PET-OMat corrected by r2SCAN+U, by classical dynamics gives Li4Ni3Co(PO4)4 (Pm) a mean linear thermal expansion from 300 K to 1200 K in dynamics under a potential corrected by DFT of 17.7 10⁻⁶/K.
PET-OMat corrected by r2SCAN, by classical dynamics gives TbPO4 (P21/c) a mean linear thermal expansion from 300 K to 1200 K in dynamics under a potential corrected by DFT of 11.1 10⁻⁶/K.